Within HSE06 hybrid DFT, Cu3S3SbTe [R3m, no. 160] is found to have a theoretical E_gap of 0.0 eV.
BaBiHgRb [F-43m, no. 216] was studied in HSEsol, where its theoretical E_gap equals 1.0 eV.
Within HSE06 hybrid DFT, LiSbSr [P-6m2, no. 187] is found to have a theoretical E_gap of 0.8 eV.
Within HSE06 hybrid DFT, PtS2Se4V2 [P3m1, no. 156] is found to have a theoretical E_gap of 0.0 eV.